Crystal; Symmetry; Theory; Remark; Bulk modulus [GPa]; lab value
InBiCl6; P312; PET-MAD-S 1.6+D3(BJ) (machine-learned potential); -; 12; -
FeRhSi2; P4/mmm; HSE06; -; 204; -
Mn2OsSi; F-43m; HISS; not the ground state; 190; -
RaGa2Br6; R3; HSE06+D3(BJ); -; 10; -
Sr2AgP; R-3m; MACE-MPA-0 (machine-learned potential); -; 30; -
GeZr2S3Se3; P3m1; rVV10; -; 37; -
Sc3As2S; Immm; HSE06; -; 97; -
Sr2PtH4; I4/mmm; LDA+SOC; -; 53; -
Ni3PtAl4; Pmmm; PET-OMat-S (machine-learned potential); -; 164; -
HfSnSe3Te; P3m1; rVV10; -; 33; -
ordered Au5Sn0.5Ge0.5; P-1; PET-OMAD-S (machine-learned potential); -; 132; -
MgTlBi; F-43m; PET-OMat-S (machine-learned potential); -; 28; -
Pb3P4; P-43m; PET-OMat-S (machine-learned potential); -; 31; -
TiSn3S6Se2; R-3m; PBEsol; -; 40; -
Ag3Al5; Cmm2; EAM (force field); -; 103; -
gallium vanadate; Fd-3m; PET-MAD-S 1.6 (machine-learned potential); -; 196; -
ordered Sn0.2Si0.3Ge0.5; R3m; PET-OMAD-S (machine-learned potential); -; 62; -
Pd2Mg3; P-3m1; PBEsol; -; 75; -
BeO; P42/mnm; LDA; -; 219; BeO (wurtzite, P63mc): bulk modulus = 220.1 GPa
CsClF; I4/mmm; PBEsol; -; 20; -
Sr3BSbO3; P63/mmc; PET-OMat-S (machine-learned potential); -; 52; -
Al2GeO5; Cmcm; PBEsol; -; 203; -
SnZrCl6; R-3; HSEsol; -; 16; -
Au3Mn2; I4/mmm; PBEsol; not the ground state; 146; -